Simulation summary

| Crystal | Space group | Functional | Remark | Energy of mixing from HfSe2 and TiSe2 in the P-3m1 structure [meV/atom] |
|---|---|---|---|---|
| ordered Hf$_{0.75}$Ti$_{0.25}$Se$_2$ | P$\bar{3}$m1 | HSE06+D3(BJ) | doubtful: it includes the strain energy of another functional's geometry | 12.72 |